Calculated properties

r²SCAN+rVV10 gives the reaction Hf-O + H2O → Hf-OH + H-O of one molecule with one Hf-O bond in amorphous-phase HfO₂ (at one 2.2 Å bond picked as typical, with the attacked Hf bonded to 6 O, and the leaving O to 4 Hf at angles of 99°, 102° and 105° to the bond, before the molecule comes) (remark: a learned potential made the glass) a net charge on the attacked Hf by Bader partitioning of 2.64 e and a Bader charge q(O) of the leaving atom of -1.34 e.